compound	symmetry	functional	result
Cs2CuCdBr6	I4/mmm	HSE06 hybrid DFT	theoretical smallest direct gap 1.81 eV
orthorhombic C4 Fe1 Sc3	No. 71	r2SCAN meta-GGA	largest sphere-integrated spin magnetic moment 2.11 μ_B
monoclinic Se2 Sr1 Te1	No. 6	r2SCAN+rVV10	electron DOS effective mass 1.1 mₑ; effective density of states in the conduction band at 300 K 2.9e+19 per cm³; E_CB2 − E_CB1 0.36 eV; hole mass 1.5 mₑ; hole density-of-states effective mass 3.0 mₑ; NV (300 K) 1.3e+20 per cm³
monoclinic Cu2 Ni1 Y2	No. 12	r2SCAN meta-GGA	imaginary part of the interband dielectric function at 0.5 eV 81; imaginary part of the interband dielectric function at 0.75 eV 52; imaginary part of the interband dielectric function at 1 eV 37; imaginary part of the interband dielectric function at 1.25 eV 28; imaginary part of the interband dielectric function at 1.5 eV 25; imaginary part of the interband dielectric function at 2 eV 17
tetragonal As4 Ir3 La2 Pd1	No. 115	r2SCAN meta-GGA	avg. Bader charge (La) 1.62 e; avg. Bader charge (Ir) -0.77 e; avg. Bader charge (Pd) -0.30 e; avg. Bader charge (As) -0.16 e
rhombohedral Na4 Pu3 Se8 U1	No. 166	r2SCAN+rVV10	Bader volume averaged over Na sites 9.6 Å³; Bader volume averaged over U sites 22.0 Å³; Bader volume averaged over Pu sites 21.6 Å³; Bader volume averaged over Se sites 37.2 Å³
orthorhombic Cd2 Mg1 O3	No. 36	HSE06 hybrid DFT	theoretical smallest direct gap 2.28 eV; theoretical band gap including spin-orbit coupling 2.26 eV
Ti6WIr5	Cmmm	r2SCAN meta-GGA	compression modulus 239 GPa
HfCo2Si2	I4/mmm	r2SCAN meta-GGA	ε1 at 633 nm 0.84; ε2 at 633 nm 18
LaY3Cu4	P4/mmm	r2SCAN meta-GGA	distance between the nearest yttrium and copper atoms 2.98 Å; distance between the nearest lanthanum and copper atoms 3.10 Å
monoclinic Cs2 Se3 Tl2	No. 12	r2SCAN+rVV10 shifted to the HSE06 gap	refractive index n (λ → ∞) 3.27; optical dielectric constant 10.7; long-wavelength birefringence 2.203; double refraction for 589 nm light 3.087; direct absorption onset at α = 1 μm⁻¹ 0.87 eV; theoretical excess of the optical onset over the energy gap 0.26 eV
orthorhombic Eu3 Li1 O4	No. 62	HSE06 hybrid DFT	theoretical smallest direct gap 0.10 eV